Calculated properties

MgTi4InC2 (space group P-6m2), Au substituting for Mg, 1 in 4
functional: DFT (r2SCAN)
unit-cell edge length a: 3.101 Å
unit-cell edge length c: 14.42 Å
⟨d⟩ from the doped site to its 12 NNs: 3.085 Å
ΔV_atom/V_atom: -1.771 %

Y2Ru3Co (space group R-3m), Hf substituting for Y, 12.5% Hf
functional: DFT (r2SCAN)
unit-cell edge length a: 5.264 Å
unit-cell edge length c: 12.71 Å
⟨d⟩ from the doped site to its 16 NNs: 3.065 Å
ΔV_atom/V_atom: -1.305 %

FeSeS (space group P213)
functional: DFT (r2SCAN)
unit-cell edge length a: 5.589 Å

Mg4PdAg2 (space group R-3m), Pt substituting for Ag, 1 in 8
functional: DFT (r2SCAN)
unit-cell edge length a: 4.563 Å
unit-cell edge length c: 22.02 Å
⟨d⟩ from the doped site to its 11 NNs: 2.841 Å
ΔV_atom/V_atom: -1.028 %

In5Ga3P6Sb2 (space group Fmm2), Mg substituting for In (next to 4 P), 1 in 10
functional: DFT (r2SCAN)
unit-cell edge length a: 8.301 Å
cell length b: 16.63 Å
unit-cell edge length c: 11.84 Å
⟨d⟩ from the doped site to its 4 NNs: 2.556 Å
ΔV_atom/V_atom: -0.104 %

Co3N (space group P6322), P substituting for N, 1 in 6
functional: DFT (PBEsol)
unit-cell edge length a: 4.528 Å
unit-cell edge length c: 4.345 Å
⟨d⟩ from the doped site to its 6 NNs: 2.078 Å
ΔV_atom/V_atom: 4.567 %

gupeiite (triiron silicide)
functional: DFT (r2SCAN)
unit-cell edge length a: 5.624 Å
experimental value: a = 5.64 Å

chalcopyrite CuGaS2 (space group I-42d), In substituting for Ga, 1 in 8
functional: DFT (r2SCAN)
unit-cell edge length a: 5.343 Å
unit-cell edge length c: 10.60 Å
⟨d⟩ from the doped site to its 4 NNs: 2.458 Å
ΔV_atom/V_atom: 1.728 %

Ga8N5P3 (space group P3m1)
functional: DFT (r2SCAN)
unit-cell edge length a: 3.432 Å
unit-cell edge length c: 22.56 Å

CaInAlF6 (space group P312), Cu substituting for Ca, 1 in 6
functional: DFT (r2SCAN)
unit-cell edge length a: 5.522 Å
unit-cell edge length c: 5.703 Å
⟨d⟩ from the doped site to its 6 NNs: 2.060 Å
ΔV_atom/V_atom: -1.366 %

RuCu3Al8 (space group Pm-3m), Zn substituting for Cu, 1 in 6
functional: DFT (r2SCAN)
unit-cell edge length a: 5.798 Å
⟨d⟩ from the doped site to its 8 NNs: 2.576 Å
ΔV_atom/V_atom: 1.025 %

rubidium hydrosulfide (space group P21/m)
functional: DFT (PBEsol)
unit-cell edge length a: 4.552 Å
cell length b: 5.044 Å
unit-cell edge length c: 6.813 Å